Calculated properties

triclinic Ta3NbO10 in P1, neutral vacant tantalum site (VTa) (site 1 of 3), 28-atom supercell, referenced to the pure elements by LAK (remark: doubtful: it includes the strain energy of another functional's geometry) → defect formation energy 14.7 eV
triclinic Sn6GeSi3 in P1, neutral silicon antisite on the tin site (SiSn) (site 4 of 6), 30-atom supercell, referenced to the pure elements by OFR2 (remark: doubtful: it includes the strain energy of another functional's geometry) → defect formation energy 0.0 eV
monoclinic Y6SbTe3S2 in C2/m, neutral vacant yttrium site (VY) (site 1 of 2), 36-atom supercell, referenced to the pure elements by r²SCAN → defect formation energy 1.2 eV
tetragonal PbSn2SSe2 in I4/mmm, neutral vacant sulfur site (VS), 30-atom supercell, referenced to the pure elements by LDA+SOC (remark: doubtful: it includes the strain energy of another functional's geometry) → defect formation energy 2.4 eV
orthorhombic Ag2SbBS4 in Pmn21, neutral vacant boron site (VB), 32-atom supercell, referenced to the pure elements by GGA-PBEsol → defect formation energy 2.6 eV
monoclinic Sn2SiGeO8 in C2, neutral vacant oxygen site (VO) (site 3 of 4), 24-atom supercell, referenced to the pure elements by WC (remark: doubtful: it includes the strain energy of another functional's geometry) → defect formation energy 3.2 eV
trigonal CsGeO6I in P312, neutral interstitial fluorine (F_i), 27-atom supercell, referenced to the pure elements by HSE (remark: doubtful: it includes the strain energy of another functional's geometry) → defect formation energy 0.7 eV
orthorhombic BaSeS in Cmcm, neutral vacant selenium site (VSe), 30-atom supercell, referenced to the pure elements by rev-vdW-DF2 (remark: doubtful: it includes the strain energy of another functional's geometry) → defect formation energy 0.3 eV
hexagonal Zr3InN2 in P63/mmc, neutral zirconium antisite on the indium site (ZrIn), 36-atom supercell, referenced to the pure elements by r2SCAN+D3(BJ)-ATM → defect formation energy 0.7 eV
tetragonal Ca2Pt3CuGa4 in P-4m2, neutral gallium antisite on the platinum site (GaPt) (4-fold site), 30-atom supercell, referenced to the pure elements by GGA-PBEsol → defect formation energy 0.9 eV
SrCaCuGe2Si in Fmmm, neutral Ge interstitial, 24-atom cell, from the pure elements by r²SCAN → defect formation energy 1.9 eV
monoclinic Cd5ZnS6 in Pm, neutral vacant cadmium site (VCd) (site 5 of 5), 24-atom supercell, referenced to the pure elements by GGA-PBEsol (remark: doubtful) → defect formation energy 3.9 eV
tetragonal BaPdSn3 in I4mm, neutral palladium self-interstitial (Pd_i), 25-atom supercell, referenced to the pure elements by PET-MAD-S 1.6 (machine-learned potential) → defect formation energy 0.0 eV
CsAsH in C2/m, neutral H vacancy, 54-atom cell, from the pure elements by GGA-PBEsol → defect formation energy 0.5 eV
tetragonal Sr2Rh3CuGa4 in P-4m2, neutral rhodium antisite on the gallium site (RhGa) (site 3 of 3), 30-atom supercell, referenced to the pure elements by vdW-DF3-opt1 (remark: doubtful: it includes the strain energy of another functional's geometry) → defect formation energy 1.4 eV
BaAg3In4 in P4/mmm, neutral In vacancy, 32-atom cell, from the pure elements by r²SCAN → defect formation energy 1.1 eV